Simulation summary

crystal  space group  case  functional  formation energy E_f [eV]
Ga7AlN6P2  Pm  neutral Al antisite on the Ga site (site 5 of 5), 32 atoms per supercell, pure elements as reference  PET-OMat-S (machine-learned potential)  -1.38